Computed values

r²SCAN+rVV10 predicts that monoclinic C10H12CoN6O6 (#15) has a μ_0M_s of 0.11 T.